Calculated properties

formula; space group; theory; remark; net magnetic moment μ [μ_B/atom]
Nd2EuS4; I-42d; r2SCAN+rVV10; "4f moments left out; the magnetic order is undecided"; 1.00
KCuZnTe2; I-4m2; HSE06; -; 0.00
Zr2NbC2; C2/m; r2SCAN; -; 0.00
RbLiHgTe2; I-4m2; r2SCAN+rVV10; -; 0.00
Pb2Bi2Se4S; P-3m1; HSE06+D3; -; 0.00
In6S7; P21/m; r2SCAN+rVV10; -; 0.00
CrVO4-type InPO4; -; HSE06; -; 0.00
CuAlTeS; I212121; r2SCAN; -; 0.00
MgNi9O10; P-1; r2SCAN+U; the magnetic order is undecided; 0.10
Sn3SbTe2; Pnma; r2SCAN; -; 0.00
NaCuZrSe3; Pnma; r2SCAN; -; 0.00
BaZn(BO3)F; P-6; r2SCAN+rVV10; -; 0.00
CaF2-type PtGa2; -; r2SCAN; -; 0.00
K3AuS2; R-3c; HSE06; -; 0.00
Co2In3; C2/m; r2SCAN; -; 0.00
NbMoGaC; P63mc; r2SCAN; -; 0.00